Relaxed structures from a DFT study of these cases:
- the reaction Hf* + 4 Cl* → Hf vacancy + HfCl4(g) at a top Hf atom (originally bonded to 4 O and 3 Cl) on chlorinated monoclinic HfO2(-111), with 9.2 Cl per nm²
- the reaction Hf* + 4 Cl* + 2 SMe2(g) → Hf vacancy + HfCl4(SMe2)2(g) at a top Hf atom (originally bonded to 4 O and 3 Cl) on chlorinated monoclinic HfO2(-111), with 9.2 Cl per nm²

They can include metastable forms and reference structures, such as a clean host or a free molecule. Learned potentials proposed many of the starting structures, and made any amorphous part.

A molecule (C4Cl4H12HfS2), relaxed in r2SCAN+rVV10:
23
C4Cl4H12HfS2
Hf -0.08 -0.511 -1.152
Cl -1.9 -0.57 -2.643
Cl 0.663 1.728 -1.571
Cl 1.552 -1.662 -2.398
Cl -0.751 -2.29 0.304
S -1.732 0.889 0.59
C -3.233 -0.094 0.775
C -2.411 2.27 -0.35
H -3.598 -0.403 -0.204
H -2.978 -0.97 1.364
H -3.976 0.506 1.298
H -3.194 2.74 0.244
H -2.802 1.915 -1.302
H -1.602 2.973 -0.524
S 1.83 -0.254 0.85
C 3.289 0.472 0.078
C 2.469 -1.911 1.162
H 3.525 -0.058 -0.844
H 4.117 0.417 0.783
H 3.057 1.509 -0.145
H 1.683 -2.476 1.654
H 2.732 -2.391 0.22
H 3.337 -1.83 1.814

A molecule (C4Cl4H12HfS2), relaxed in r2SCAN+rVV10:
23
C4Cl4H12HfS2
Hf 1.014 0.323 1.282
Cl 1.296 1.797 3.086
Cl 2.448 -1.414 1.97
Cl 2.38 1.354 -0.391
Cl -1.096 -0.632 1.897
S -0.583 2.397 0.335
C -1.366 1.801 -1.175
C -2.025 2.56 1.399
H -0.572 1.617 -1.897
H -1.91 0.877 -0.982
H -2.038 2.568 -1.558
H -1.654 2.805 2.392
H -2.651 3.369 1.027
H -2.575 1.622 1.44
S 0.479 -1.295 -0.933
C -0.009 -2.911 -0.304
C 2.07 -1.738 -1.655
H 0.714 -3.251 0.437
H -0.984 -2.8 0.162
H -0.07 -3.607 -1.139
H 1.905 -2.486 -2.428
H 2.732 -2.118 -0.877
H 2.495 -0.838 -2.088
